{"formula": "Sb2TeSe2", "sg": "R3m", "case": "interstitial H, in the growth that favours it most", "xc": "r²SCAN+rVV10 with HSE06 band edges", "formation energy for E_F in the middle of the band gap [eV]": 1.34}
{"formula": "NaAlSiO4", "sg": "Pca2_1, No. 29", "case": "B incorporated on the Si sublattice, 4a (0.22, 0.05, 0.37)", "xc": "r²SCAN with HSE06 band edges", "remark": "further charges may be stable", "number of unpaired electrons in the 0 charge state": 1, "number of unpaired electrons in the -1 charge state": 0.00}
{"formula": "CaPd2F11", "sg": "I4/mcm, No. 140", "case": "(100) facet, outermost layer F, subsurface 2 F and Pd", "xc": "r2SCAN", "remark": "The work function lies outside the usual range, so it may be wrong", "outward displacement of the outermost F atoms relative to the slab centre [angstrom]": 0.07}
{"formula": "β-Sr2SiO4", "case": "interstitial O", "xc": "r²SCAN with HSE06 band edges", "remark": "further charges may be stable", "trap level E_t − E_v (+1/0) [eV]": 0.93, "trap depth E_c − E_t (+1/0) [eV]": 5.41, "trap level E_t − E_v (0/-1) [eV]": 2.82, "trap depth E_c − E_t (0/-1) [eV]": 3.52, "trap level E_t − E_v (-1/-2) [eV]": 2.94, "trap depth E_c − E_t (-1/-2) [eV]": 3.40}
{"formula": "ThCr2Si2-type SrRh2As2", "case": "(103) facet, outermost layer Rh, subsurface As", "xc": "r2SCAN", "γ_surf [J/m^2]": 0.7}
{"formula": "Bi2Ir2O7 pyrochlore", "case": "(110) facet, outermost layer a half-occupied layer of BiIr, subsurface 2 O", "xc": "r2SCAN", "outward displacement of the outermost Bi atoms relative to the slab centre [angstrom]": 0.05, "outward displacement of the outermost Ir atoms relative to the slab centre [angstrom]": -0.54}
{"formula": "ordered SrSe0.5S0.5", "sg": "P4/mmm, No. 123", "case": "(100) facet, outermost layer a half-occupied layer of SrS, subsurface SrSe", "xc": "r²SCAN+rVV10", "outward displacement of the outermost Sr atoms relative to the slab centre [angstrom]": -0.14, "outward displacement of the outermost S atoms relative to the slab centre [angstrom]": -0.17}
{"formula": "TlCuHfS3", "sg": "Cmcm, No. 63", "case": "(010) facet, outermost layer Tl, subsurface 2 S", "xc": "r2SCAN", "γ_surf [J/m^2]": 0.2}